Simulation summary

orthorhombic Cl2Pb, Au-for-Pb substitution, 1 in 8 by PET-OMat-S (machine-learned potential) (remark: doubtful: it relaxed to a cell whose proportions differ from the given one's by over 8%) → substitutional energy 3.28 eV
orthorhombic Al6Co2IrNi3 [Fmmm], Cu-for-Ni substitution (8-fold site), 1 in 6 by PET-OMat-S (machine-learned potential) → substitutional energy 0.90 eV
Ge11Si [P1], In substituting for Ge (site 3 of 11), 1 in 22 by PBE (remark: doubtful: it includes the strain energy of another functional's geometry) → substitutional energy 0.66 eV
SrCaOsH6 [F-43m], Re substituting for Os, 1 in 4 by MACE-MPA-0 (machine-learned potential) → substitutional energy 1.55 eV
tetragonal CdS2Zn [P-4m2], Al-for-Cd substitution, 1 in 8 by PET-OMAD-S (machine-learned potential) → substitutional energy -0.54 eV
tetragonal KMgN2Sc [P-4m2], Bi-for-Mg substitution, 1 in 8 by r2SCAN (remark: doubtful: it includes the strain energy of another functional's geometry) → substitutional energy 3.69 eV
trigonal Ge3Sn [P-3m1], In-for-Ge substitution (site 2 of 3), 1 in 24 by r²SCAN+D3(BJ)-ATM (remark: doubtful: it includes the strain energy of another functional's geometry) → substitutional energy 0.59 eV
cubic AlLi2Pd [F-43m], Ge-for-Al substitution, 1 in 8 by BLYP (remark: doubtful: it includes the strain energy of another functional's geometry) → substitutional energy 0.19 eV
SiCO4 [P21], Ga substituting for C, 1 in 4 by PBEsol+D3 (remark: doubtful: it includes the strain energy of another functional's geometry) → substitutional energy -0.50 eV
YScInN3 [I4mm], Si substituting for N (next to 4 In, 1 Sc and 1 Y), 1 in 15 by SevenNet-0 (machine-learned potential) → substitutional energy 3.30 eV
trigonal As2Ga2InP [P3m1], Mg-for-Ga substitution (next to 1 As and 3 P), 1 in 8 by PBE → substitutional energy -0.03 eV
rhombohedral AlInSb2 [R3m], S-for-Sb substitution (next to 3 Al and 1 In), 1 in 14 by PET-OMAD-S (machine-learned potential) → substitutional energy -0.52 eV
trigonal AsIn6P5 [P3m1], Ge-for-P substitution (site 5 of 5), 1 in 15 by PBE → substitutional energy 1.38 eV
Hf3ZrNb2N6 [P3m1], O substituting for N (site 2 of 6), 1 in 18 by PBEsol (remark: doubtful: it includes the strain energy of another functional's geometry) → substitutional energy -1.03 eV
MoN [P63/mmc], V substituting for Mo (site 1 of 2), 1 in 16 by PET-OMAD-S (machine-learned potential) → substitutional energy -1.87 eV
rhombohedral GeSi9 [R3m], Ga-for-Si substitution (site 5 of 9), 1 in 36 by WC (remark: doubtful: it includes the strain energy of another functional's geometry) → substitutional energy 0.73 eV